First-principles data

Calculations on the reaction Hf-O + HBr → Hf-Br + H-O of one molecule with one Hf-O bond in amorphous Hf2Si2O5N2 (at one 2.24 Å bond picked for a low product, with the attacked Hf bonded to 6 O, and the leaving O to 1 Si and 2 Hf at angles of 98° and 142° to the bond) with PBE0-D3(BJ) on r2SCAN+rVV10 geometries (remark: a learned potential made the glass; the molecule splits at another bond first) yield a calculated HOMO–LUMO gap of the product cell at Γ of 5.10 eV.
With PBE0-D3(BJ) on r2SCAN+rVV10 geometries, we obtain for the reaction Ge-O + HBr → Ge-Br + H-O of one molecule with one Ge-O bond in GeO2 in non-crystalline form (one representative site, d(Ge–O) = 1.76 Å, ∠Ge–O–Ge = 116°, attacked Ge bound to 4 O, leaving O to 2 Ge) (remark: a learned potential made the glass) a calculated gamma-point energy gap of the simulation cell before exposure to the molecule of 6.01 eV and a calculated Eg(Γ) of the cell in the reactant complex of 4.78 eV.
Calculations on the reaction Si-O + H2S → Si-SH + H-O of one molecule with one Si-O bond in HfSiO4 in non-crystalline form (at one typical 1.66 Å bond of the attacked SiO4 unit, leaving O shared by 1 Si and 2 Hf, its other bonds at 100° and 101° to this one) with r2SCAN+rVV10 (remark: a learned potential made the glass; leaves out any barrier to the bond's final parting; a higher saddle may lie on the way) yield a calculated electronic gap of the cell at k = 0 in the transition state (TS) of 3.67 eV.
Calculations on the reaction Ga-O + HF → Ga-F + H-O of one molecule with one Ga-O bond in Ga2O3 in non-crystalline form (one bond chosen as representative, 1.9 Å long, coordination 4 O at the attacked Ga and 3 Ga at the leaving O, angles to the bond at that O 101° and 137°) with PBE0-D3(BJ) on r2SCAN+rVV10 geometries (remark: a learned potential made the glass) yield a calculated gamma-point energy gap of the simulation cell before exposure to the molecule of 4.52 eV.